First-principles data

According to r2SCAN+rVV10, Cs2Ag2PbBr6 [C2/m] has a nearest-neighbour Ag–Br distance of 2.56 angstrom, a nearest-neighbour Pb–Br distance of 2.98 angstrom and a nearest-neighbour Cs–Br distance of 3.63 angstrom.
At the DFT-r2SCAN level, Ba2PuO5(OH) [#1] shows a nearest-neighbour O–H distance of 0.97 angstrom, a nearest-neighbour Pu–O distance of 1.90 angstrom and a nearest-neighbour Ba–O distance of 2.61 angstrom.
According to DFT-r2SCAN, SrYAg [#107] has a nearest-neighbour Y–Ag distance of 3.04 angstrom and a nearest-neighbour Sr–Ag distance of 3.44 angstrom.
According to DFT-r2SCAN, La4Zn3Si [P4/mmm] has a nearest-neighbour La–Si distance of 3.14 angstrom and a nearest-neighbour La–Zn distance of 3.25 angstrom.
At the DFT-r2SCAN level, Rb5VO4F2 [#38] shows a nearest-neighbour V–O distance of 1.72 angstrom, a nearest-neighbour Rb–F distance of 2.74 angstrom and a nearest-neighbour Rb–O distance of 2.75 angstrom.
According to r2SCAN+rVV10, Bi4VTe7 [#164] has a nearest-neighbour V–Te distance of 2.90 angstrom and a nearest-neighbour Bi–Te distance of 3.04 angstrom.
At the r2SCAN+rVV10 level, ordered NaInTe1.5Se0.5 [#5] shows a nearest-neighbour In–Se distance of 2.60 angstrom, a nearest-neighbour In–Te distance of 2.78 angstrom and a nearest-neighbour Na–Se distance of 2.86 angstrom.
According to DFT-r2SCAN, MnGa2Se3S [#1] has a nearest-neighbour Ga–S distance of 2.30 angstrom, a nearest-neighbour Ga–Se distance of 2.41 angstrom and a nearest-neighbour Mn–S distance of 2.42 angstrom.
According to r2SCAN+rVV10, C15H19NO5 [P-1] has a nearest-neighbour H–O distance of 0.97 angstrom, a nearest-neighbour C–H distance of 1.08 angstrom, a nearest-neighbour C–O distance of 1.22 angstrom, a nearest-neighbour O–N distance of 1.22 angstrom and a C–C nearest-neighbor distance of 1.38 angstrom.
According to r2SCAN+rVV10, C17H16ClN3O2 [P-1] has a nearest-neighbour H–O distance of 0.97 angstrom, a nearest-neighbour H–N distance of 1.03 angstrom, a nearest-neighbour C–H distance of 1.08 angstrom, a nearest-neighbour C–N distance of 1.29 angstrom, a nearest-neighbour C–O distance of 1.35 angstrom and a C–C nearest-neighbor distance of 1.37 angstrom.
At the DFT-r2SCAN level, CaPd4Al6 [P-6m2] shows a nearest-neighbour Pd–Al distance of 2.52 angstrom and a nearest-neighbour Ca–Al distance of 3.25 angstrom.
At the DFT-r2SCAN level, ZrNb2Sb [#63] shows a nearest-neighbour Nb–Sb distance of 2.85 angstrom, a Nb–Nb nearest-neighbor distance of 2.87 angstrom and a nearest-neighbour Zr–Sb distance of 2.93 angstrom.
At the r2SCAN+rVV10 level, NaNpTeSe [#160] shows a nearest-neighbour Np–Se distance of 2.96 angstrom, a nearest-neighbour Na–Se distance of 3.09 angstrom and a nearest-neighbour Np–Te distance of 3.15 angstrom.
At the DFT-r2SCAN level, MnRuRhSb [#216] shows a nearest-neighbour Mn–Rh distance of 2.70 angstrom, a nearest-neighbour Mn–Ru distance of 2.70 angstrom and a nearest-neighbour Ru–Sb distance of 2.70 angstrom.
According to DFT-r2SCAN, Fr3(HSeO4)(SeO4) [#8] has a nearest-neighbour H–O distance of 1.05 angstrom, a nearest-neighbour Se–O distance of 1.62 angstrom and a nearest-neighbour Fr–O distance of 3.16 angstrom.
According to DFT-r2SCAN, K2PbF4 [#55] has a nearest-neighbour Pb–F distance of 2.42 angstrom and a nearest-neighbour K–F distance of 2.63 angstrom.
According to DFT-r2SCAN, Y3Cu2Zn7 [#166] has a nearest-neighbour Cu–Zn distance of 2.53 angstrom, a Zn–Zn nearest-neighbor distance of 2.63 angstrom, a nearest-neighbour Y–Cu distance of 3.07 angstrom and a nearest-neighbour Y–Zn distance of 3.08 angstrom.
According to DFT-r2SCAN, La2RhAgAu [#11] has a nearest-neighbour Rh–Ag distance of 2.78 angstrom, a nearest-neighbour La–Rh distance of 2.84 angstrom and a nearest-neighbour Ag–Au distance of 2.94 angstrom.
At the DFT-r2SCAN level, Sr2Ag3InAl4 [#115] shows a nearest-neighbour Ag–Al distance of 2.60 angstrom, a nearest-neighbour In–Al distance of 2.76 angstrom and a nearest-neighbour Sr–Al distance of 3.41 angstrom.
According to r2SCAN+rVV10, La4GeBiS2 [P2/m] has a nearest-neighbour La–S distance of 3.00 angstrom, a nearest-neighbour La–Ge distance of 3.07 angstrom and a nearest-neighbour La–Bi distance of 3.18 angstrom.
According to r2SCAN+rVV10, La2CeP3 [#164] has a nearest-neighbour Ce–P distance of 2.96 angstrom and a nearest-neighbour La–P distance of 3.01 angstrom.
According to r2SCAN+rVV10, C12H12F6N2O4Si [#14] has a nearest-neighbour Si–F distance of 1.68 angstrom.
At the DFT-r2SCAN level, Ti5Ge3 [#193] shows a nearest-neighbour Ti–Ge distance of 2.58 angstrom and a Ti–Ti nearest-neighbor distance of 2.60 angstrom.
According to r2SCAN+rVV10, K2ErBiSe4 [P2/m] has a nearest-neighbour Er–Se distance of 2.86 angstrom, a nearest-neighbour Bi–Se distance of 2.94 angstrom and a nearest-neighbour K–Se distance of 3.24 angstrom.
According to DFT-r2SCAN, ThAs8O18 [#15] has a nearest-neighbour As–O distance of 1.66 angstrom and a nearest-neighbour Th–O distance of 2.38 angstrom.
At the DFT-r2SCAN level, La2MgAg3Zn4 [#115] shows a nearest-neighbour Ag–Zn distance of 2.62 angstrom, a nearest-neighbour Mg–Zn distance of 2.73 angstrom and a nearest-neighbour La–Ag distance of 3.26 angstrom.
According to r2SCAN+rVV10, LiPmTe2 [#166] has a nearest-neighbour Li–Te distance of 3.06 angstrom and a nearest-neighbour Pm–Te distance of 3.14 angstrom.
According to DFT-r2SCAN, Sc4IrZn3 [#123] has a nearest-neighbour Sc–Ir distance of 2.82 angstrom and a nearest-neighbour Sc–Zn distance of 2.82 angstrom.
At the DFT-r2SCAN level, Ba5Al5Bi [P-6m2] shows an Al–Al nearest-neighbor distance of 2.73 angstrom, a nearest-neighbour Ba–Al distance of 3.51 angstrom and a nearest-neighbour Ba–Bi distance of 3.51 angstrom.
According to r2SCAN+U+rVV10, NaMnPuCl6 [#163] has a nearest-neighbour Mn–Cl distance of 2.54 angstrom, a nearest-neighbour Pu–Cl distance of 2.72 angstrom and a nearest-neighbour Na–Cl distance of 2.80 angstrom.
At the r2SCAN+rVV10 level, Rb4Ba2SnSb4 [Cc] shows a nearest-neighbour Sn–Sb distance of 2.82 angstrom, a nearest-neighbour Ba–Sb distance of 3.52 angstrom and a nearest-neighbour Rb–Sb distance of 3.53 angstrom.
According to r2SCAN+rVV10, RaMgBiH [P3m1] has a nearest-neighbour Mg–H distance of 1.89 angstrom, a nearest-neighbour Ra–H distance of 2.85 angstrom and a nearest-neighbour Mg–Bi distance of 2.87 angstrom.